Computed values

- CmHCl2 in R3m, at 600 K: r2SCAN+rVV10 frequency at which the normalised accumulated lattice thermal conductivity reaches 50% 52 cm^-1, frequency at which the normalised accumulated lattice thermal conductivity reaches 90% 110 cm^-1
- BaGa2O3S in #44: r2SCAN spontaneous polarization Ps 70.4 μC/cm2, upper bound on the polarization switching barrier 209 meV atom⁻¹, polar double-well depth (upper bound) 209 meV atom⁻¹, upper bound on the ideal switching field 83.5 MV/cm, excess energy of the non-polar reference phase over the polar crystal 209 meV atom⁻¹
- Cu2MnCr3Se8 in #166: r2SCAN Se c-axis RMS displacement at 298 K 0.087 Å, rms displacement of Se perpendicular to c at 298 K 0.086 Å
- CaFe2O4-type BaGd2O4: r2SCAN magnetization M 0.00 μB/atom
- Mg3InGaO6 in #160: r2SCAN Mg c-axis RMS displacement at 298 K 0.078 Å, rms displacement of Mg perpendicular to c at 298 K 0.074 Å, In c-axis RMS displacement at 298 K 0.080 Å, rms displacement of In perpendicular to c at 298 K 0.061 Å, Ga c-axis RMS displacement at 298 K 0.062 Å, rms displacement of Ga perpendicular to c at 298 K 0.065 Å
- KAlTe2 in I4/mcm: r2SCAN+rVV10 V/N 31.7 Å^3/atom
- MgSbF6 in #148: r2SCAN and HSE06 ε(0) 6.2
- AgCrSnS4 in #74: r2SCAN average phonon frequency of the Ag atoms 85 cm^-1, average phonon frequency of the Cr atoms 226 cm^-1, average phonon frequency of the Sn atoms 135 cm^-1, average phonon frequency of the S atoms 261 cm^-1
- AgTeO4 in #14: r2SCAN V/N 11.9 Å^3/atom
- NbO2 in #12, T = 300 K: r2SCAN intragranular κ_lat along the a axis (grain size 100 nm) 5.9 W/(m·K), intragrain lattice thermal conductivity along b for a grain size of 100 nm 8.7 W/(m·K), κL along c in a single 100 nm grain 5.3 W/(m·K)
- Y2In in #194: r2SCAN one-dimensional rms displacement of Y atoms at 0 K 0.045 Å, one-dimensional rms displacement of In atoms at 0 K 0.041 Å
- ordered TiGe0.125Si0.875 in #2: r2SCAN (remark: without LO-TO splitting) top zone-centre optical mode 461 cm^-1